First-principles data

rev-vdW-DF2//r²SCAN+rVV10 run on HF-modified AlN(0001) (8.0 HF adsorbed per nm², top Al initially 75% OH-capped and 25% H₂O-capped), removal of one surface atom as AlF3(g), surface unit cell of 1.00 nm² (remark: not checked against measurements; a rebuilt layer, which a real surface needn't reach; an upper bound; the polar slab has an unscreened field; the starting surface has a lower form) finished: removal energy at the easiest site found, with any ligands taken from the surface = 4.30 eV